- Ba3SSe2 (P-3m1): TASK CBM effective mass 0.43 m0
- WCu (Pmma): WC DOS near EF (about ±0.2 eV) 0.606 states/eV per atom, average Fermi velocity 4.610 10⁵ m/s
- C5MoSi3Ta (P3m1): PBEsol+DMFT largest paramagnetic-state d-shell local moment at long times 0.224 μB, maximum equal-time d-shell moment 1.756 μB, quasiparticle mass enhancement factor m*/mb 1.117
- zircon-type O4ScV, (001) plane strained biaxially by +2%: DFT (r2SCAN) energy difference ΔE with respect to the unstrained lattice 7.362 meV/atom, mean in-plane stress (negative in compression) 5.098 GPa
- AgAuGa2O4 (C2): r2SCAN+rVV10 (remark: doubtful: it includes the strain energy of another functional's geometry) E_f -1.15 eV per atom
- CoCu2Ni2 (P-3m1): MACE-MPA-0 (machine-learned potential) volume 11.4 Å3/atom
- Cl6Li2Te (P-31m), uniaxially strained by +4.5% along [1-100]: DSH calculated smallest direct gap 4.460 eV
- Pb2SSnSrTe3 (Pm): PET-MAD-S 1.6 (machine-learned potential) volume 33.7 Å3/atom
- Ge3N8Si3 (R3), uniaxially strained by +1.5% along [0001]: PET-MAD-S 1.6 (machine-learned potential) energy difference ΔE with respect to the unstrained lattice 3.100 meV/atom, uniaxial stress σ (positive in tension) 6.540 GPa
- Co4Sc5Si (P4/mmm): hybrid DFT (HSE06) c33 172.1 GPa, c44 78.04 GPa, largest atomic spin magnetic moment 1.648 μB, Poisson's ratio from the Hill-averaged bulk and shear moduli 0.187, longitudinal acoustic velocity (polycrystalline average) 6.057 km s⁻¹, transverse sound velocity vt of the polycrystalline aggregate 3.759 km s⁻¹
- Mn3Nb2Pt (P6_3/mmc): HISS (remark: doubtful: it relaxed to a cell whose proportions differ from the given one's by over 8%) volume 13.7 Å3/atom
- Al3As2BP2 (Pm): DFT (r2SCAN) volume 19.2 Å3/atom
- O6SrTa2 (C2/m), ε_biax = +1.5% in the (100) plane, all other strains zero: DFT-PBEsol CBM effective mass 1.14 m0
- CrTiF5 (Immm): RPA@PBEsol (remark: doubtful: it includes the strain energy of another functional's geometry) E_f -2.91 eV per atom
- AsGa8In4PSb10 (Cm): DFT (r2SCAN) crystallographic density Dx 5.456 g/cm³, mean nearest-neighbour (NN) spacing 2.635 angstrom, lattice parameter along the a axis 43.67 angstrom, length of lattice vector b 4.375 angstrom, unit cell dimension c 7.571 angstrom, conventional-cell β 99.95 degrees
- Mo2Ta (Fd-3m): hybrid DFT (HSE06) calculated energy gap 0.00 eV
- C6H4F4Br2Bi2 (P-1): r2SCAN+D3(BJ)-ATM (remark: doubtful) hole eff. mass (directional harmonic avg.) 1.852 m0
- Ga2NiS4 (C2/m), (001) plane strained biaxially by -3%: HSE06+D3(BJ) largest atomic spin magnetic moment 1.445 μB
- CdHgSe2 (Fd-3m): hybrid DFT (HSE06) calculated energy gap 0.00 eV
- Al2PAs (P1): hybrid DFT (HSE06) volume 21.6 Å3/atom
- Bi2P2ScTi3 (P-3m1), P3m1 atomic arrangement with 2% mixed pairs: rMS-RPBEl (remark: doubtful: a label or description may not fit the structure that was computed) DOS near EF (about ±0.4 eV) 0.559 states/eV per atom
- In3Se (R-3m): PBEsol+SOC DOS near EF (about ±0.2 eV) 0.397 states/eV per atom, average Fermi velocity 8.871 10⁵ m/s
- C2N2TaTi3 (R-3m): SG4 DOS near EF (about ±0.2 eV) 0.347 states/eV per atom
- alpha-CTa2 (P-3m1): GW (G0W0 from PBE) calculated energy gap 0.00 eV; vs expt.: band gap = 0 eV (a metal, no gap)
- Hf4Mn5Zr (P4/mmm), treated as non-magnetic: DFT-PBEsol (remark: doubtful: the reference from which the result counts may be unsound) E − EFM (FM-initialized reference) 3.55 meV per Mn atom
- Sr2OsRhO6 (R-3): TPSS net spin moment 0.30 μB per atom
- BO3Yb (R-3c): hybrid DFT (HSE06) (remark: 4f levels left out) calculated energy gap 7.23 eV
- MgHfPb2O6 (F-43m): MACE-MPA-0 (machine-learned potential) lowest Γ-point phonon frequency excluding acoustic modes (imaginary reported as negative) -271.1 cm-1
- CoPt (P4/mmm), in the unit cell of RuPt: DFT-PBEsol (remark: without LO-TO splitting) maximum zone-center phonon frequency (no LO-TO splitting) 160 cm-1
- AsLaO4 (I4_1/a), in the unit cell of LaSbO4: hybrid DFT (HSE06) calculated smallest direct gap 5.862 eV
- Hf2InP (P6_3/mmc): SevenNet-0 (machine-learned potential) B0 127 GPa
- As2Sb2VZr3 (P-6m2): DFT-PBEsol DOS near EF (about ±0.4 eV) 0.514 states/eV per atom, spin polarisation near the Fermi level 25.85 %, largest atomic spin magnetic moment 0.986 μB